Calculated properties

compound, symmetry, system, functional, remark, net spin magnetisation per cell [Bohr magnetons], maximum local spin moment [Bohr magnetons]
chromium(III) oxychloride, "Pmmn, No. 59", "neutral oxygen interstitial (Oᵢ), calculated in a cell of 24 atoms", optB88-vdW, -, 24, 2.807
WMo3S8, Pmm2, "Re substituting for Mo (site 3 of 3), 1 in 6", PBE+D3(BJ), doubtful, 0.142, 0.060